With HSE, we obtain for triclinic C15H14N2O (P-1) a calculated band gap of 4.88 eV.

Calculations on triclinic CsPb2PdBr8 (P-1) with r²SCAN+rVV10 yield a net magnetic moment of 0.00 μB/atom.

Calculations on Rb2TiF5 (Immm) with r²SCAN+U shifted to the HSE06 gap yield an onset of direct absorption at 1 per μm of 5.35 eV, a calculated onset above band gap of 2.03 eV, an onset of direct absorption at 10 per μm of 5.39 eV, a direct absorption at 589 nm of 0.00 per μm and an efficiency of an ideal solar cell 0.5 μm thick by direct absorption of 0.0 %.

With r²SCAN, we obtain for tetragonal Ca2Pt7GaAs3 (I-4m2) a states at the Fermi level of 0.33 per eV per atom.

With r²SCAN+rVV10, we obtain for monoclinic As2Te5 (C2/m) a formation energy of 0.04 eV/atom.

With r²SCAN, we obtain for orthorhombic Nb12IrSn3 (Pmmm) a shear modulus of 74.8 GPa, a Young's modulus of 198 GPa, a Poisson ratio of 0.32, a density of 9.48 g/cm³, a hydrostatic bulk modulus of 184 GPa and a universal anisotropy index of 0.42.

Calculations on triclinic Ag4B9Se9 (P-1) with r²SCAN yield a volume of 20.6 Å³/atom.

Calculations on monoclinic Tl2Cr2USe6 (C2/m) with r²SCAN+rVV10 yield a nearest neighbours (Cr–Se) of 2.58 Å, a nearest neighbours (U–Se) of 2.81 Å and a nearest neighbours (Tl–Se) of 3.23 Å.